{"formula": "ScVAs2Br2", "sg": "Pm", "xc": "GW (G0W0 from PBE)", "calculated smallest direct gap [eV]": 1.011}
{"formula": "red copper oxide", "sg": "R-3m", "xc": "HSE06 hybrid DFT", "calculated smallest direct gap [eV]": 2.656, "measured": "Cu2O (Pn-3m): band gap 2.17 eV (0 K)"}
{"formula": "zinc-blende AlAs", "sg": "F-43m", "case": "at 4 GPa", "xc": "DFT (PBE)", "calculated smallest direct gap [eV]": 2.184, "measured": "AlAs (zincblende, F-43m) at ambient pressure: smallest direct gap 3.03 eV (300 K, excitonic gap, high impurity content, photoluminescence)"}
{"formula": "indium(II) sulfide", "sg": "R3m", "xc": "HSE06@PBE", "calculated smallest direct gap [eV]": 1.352, "measured": "InS (β, orthorhombic): smallest direct gap 2.58 eV"}
{"formula": "HfSnS4", "sg": "P3m1", "case": "biaxial ε_∥ = -1%, (0001) plane", "xc": "DFT (PBE)", "calculated smallest direct gap [eV]": 1.664}
{"formula": "Pb2HfTiO6", "sg": "Fm-3m", "case": "biaxial ε_∥ = +0.75%, (001) plane", "xc": "PBEsol0", "remark": "doubtful: the step to a band edge, which was taken from another method's bands, may not hold here", "calculated smallest direct gap [eV]": 4.640}
{"formula": "calcium magnesium tungstate", "sg": "Fm-3m", "xc": "r2SCAN meta-GGA", "calculated smallest direct gap [eV]": 3.260}
{"formula": "Mg2STe", "sg": "P3m1", "case": "+2% biaxial strain in the (11-20) plane, other dimensions held", "xc": "PBE0@PBE", "calculated smallest direct gap [eV]": 2.864}